Compound & Symmetry & System & Functional & Remark & Surface energy γ [J/m²] \\
\hline
Co5NiGa6 & Cmmm & (010) surface, 18.1 Å film & PET-OMat-S (machine-learned potential) & - & 1.23 \\
Ti$_{5}$VGa$_{6}$ & Immm & (001)-oriented surface, 11.7 Å film & HSE06 & doubtful: it includes the strain energy of another functional's geometry & 1.61 \\
InSn5 & Cmmm & (010) surface, 21.6 Å film & BEEF-vdW & doubtful & 0.43 \\
Co$_{4}$GaSe$_{8}$ & F-43m & (001)-oriented surface, 15.0 Å film & PBEsol & - & 0.32 \\
Ti2C & Pnma & (100) surface, 14.9 Å film & HSE06 & doubtful: it includes the strain energy of another functional's geometry & 2.88 \\
ScBi$_{3}$Se$_{6}$ & P2$_{1}$/m & (010)-oriented surface, 4.0 Å film & LDA & doubtful: it includes the strain energy of another functional's geometry & 0.38 \\
InSb$_{2}$Se & P-1 & (010)-oriented surface, 13.9 Å film & MS-PBEl & doubtful: it includes the strain energy of another functional's geometry & 0.00 \\
PtAu5 & Cmmm & (010) surface, 11.9 Å film & HSE06 & doubtful: it includes the strain energy of another functional's geometry & 1.03 \\
BaPt$_{2}$GeBi & P2$_{1}$/m & (010)-oriented surface, 4.7 Å film & PBEsol & - & 0.66 \\
CoCrP2 & P21/m & (001) surface, 17.3 Å film & HSE06 & doubtful: it includes the strain energy of another functional's geometry & 2.21 \\
FeNi$_{2}$ & P-62m & (10-10)-oriented surface, 11.7 Å film & HSE06 & doubtful: it includes the strain energy of another functional's geometry & 1.87 \\
VCo$_{4}$Ga$_{3}$ & I4/mmm & (100)-oriented surface, 4.0 Å film & MACE-MPA-0 (machine-learned potential) & - & 1.66 \\
Ca$_{3}$Mg$_{2}$In$_{3}$ & Immm & (010)-oriented surface, 12.3 Å film & r²SCAN+D3(BJ)-ATM & doubtful: it includes the strain energy of another functional's geometry & 0.76 \\
SrYSe$_{2}$F & P4/nmm & (100)-oriented surface, 8.1 Å film & mBEEF & doubtful: it includes the strain energy of another functional's geometry & 0.66 \\
U$_{2}$Pt$_{2}$In & P4$_{2}$/mnm & (100)-oriented surface, 3.7 Å film & SevenNet-0 (machine-learned potential) & - & 1.26 \\
VCu$_{2}$ & P6/mmm & (10-10)-oriented surface, 14.3 Å film & r²SCAN & - & 2.62 \\